1T-HfSe2 in P-3m1 (temperature: 600, bands: hse06, carriers: holes, doping: 19) was studied in strained cells' levels (r2SCAN, without spin-orbit coupling), where its holes' deformation potential equals 2.5 eV. silicon ditelluride in C2/c, no. 15 (temperature: 600, bands: hse06, carriers: holes, doping: 19) was studied in strained cells' levels (r2SCAN, without spin-orbit coupling), where its holes' deformation potential equals 1.9 eV. Within strained cells' levels (r2SCAN, without spin-orbit coupling), Ga2SbP in I-42d is found to have a holes' deformation potential of 2.1 eV. orthorhombic zinc tin nitride in Pna21, no. 33 was studied in strained cells' levels (r2SCAN, without spin-orbit coupling), where its holes' deformation potential equals 1.6 eV. Within strained cells' levels (r2SCAN, without spin-orbit coupling), Mg2S2SeZn in Cmc21, no. 36 is found to have a holes' deformation potential of 1.9 eV. Within strained cells' levels (r2SCAN, without spin-orbit coupling), BaMg2Sb2 in P-3m1, no. 164 is found to have a holes' deformation potential of 2.7 eV. Within strained cells' levels (r2SCAN, without spin-orbit coupling), MgCd2O3 in Cmc21 is found to have a holes' deformation potential of 0.9 eV. TlLaTe4 in P4/nbm was studied in strained cells' levels (r2SCAN, without spin-orbit coupling), where its holes' deformation potential equals 2.6 eV.